Formula  Space group  Case  Functional  Remark  Result
NbAl₃ (niobium trialuminide)  I4/mmm, No. 139  S at a vacancy trap on the Nb sublattice, S adjacent to 8 Al  r2SCAN  rough, from a coarse k-mesh  relaxation volume 6.4 Å³
α-cristobalite SiO₂(101) with OSiMe3 and OH coverages of 2.4 and 2.4 nm⁻²  -  N atom (in a molecule with no bond to the surface; bonded to 2 C and Zr; one of 4 alike) of intact adsorbed Zr(NMe2)4, adsorbed at a surface density of 0.61 × 10¹⁴ per cm²  PBEsol ΔSCF on r²SCAN+rVV10 geometries  not checked against measurements; one of several forms of this termination  core-level N 1s binding-energy shift (relative to N bonded to 2 C and Zr in gaseous Zr(NMe2)4) -0.83 eV
Rh(hfac)(CO)2 adsorbed on Rh(111) precovered with 11.4 Al per nm²  -  1.57 nm² cell, hfac: hexafluoroacetylacetonate  optB88-vdW//rev-vdW-DF2  the same calculation in rev-vdW-DF2 missed its lab check on clean surfaces; the surface itself rearranges; it may split as it lands; the layer has a lower arrangement that the search missed; the search may have missed a lower arrangement of the layer; it binds differently on the clean surface  change in adsorption energy from the clean surface (positive if weaker) -2.19 eV
antipolar orthorhombic (Pbca) ZrO2 with La on 12.5% of the cation sites and compensating vacancies on 3.12% of the O sites  -  clamped to the polar phase's (001) plane at -2% biaxial strain, in its own lowest orientation, one quasi-random Zr28La4O62 cell  r²SCAN+rVV10  not checked against measurements  energy relative to the monoclinic film -48.1 meV per formula unit
wurtzite zinc oxide  -  Sn(Zn)-Cu(Zn) associate, charge +2, spin 1/2, about C1 symmetry, nucleus: O with 4 Zn at 1.96 to 1.98 Å, 4.88 Å from the atom with the most spin  r²SCAN on HSE06 geometries  -  quadrupole coupling eQVzz/h of ¹⁷O -0.34 MHz; net spin on the atom (in its Voronoi cell) 0.008 electrons
amorphous InGaZnO4 with 6.9 OH per nm²  -  reaction O-H* + O-Hf(NMe2)3* → (O)2Hf(NMe2)2* + HNMe2 (later ligand exchange; following O-H* + Hf(NMe2)4 → O-Hf(NMe2)3* + HNMe2; the grafted Hf is bonded to one O and one OH of the surface), 1.16 nm² cell  RPBE//r²SCAN+rVV10  r2SCAN+rVV10 missed its lab check on barriers; a lower path may exist; may be largely strain; one patch of a glass that a learned potential made; other bonds change too  reverse barrier (largest rise from a minimum to a saddle) 0.97 eV
wurtzite BeO  P63mc  Ag on Be's site  HSE06  a charge may not be stable; the carriers may be the host's own  highest stable charge 2 e
In-Ga-O in the amorphous phase (In:Ga at. ratio 1:1)  -  Ga atom (bonded to 4 O at 1.82 to 2.01 Å), defect-free quenched configuration #7  HSE06 on r²SCAN geometries  such values missed their lab check; a learned potential made the glass  quadrupole coupling C_Q of ⁷¹Ga 24.8 MHz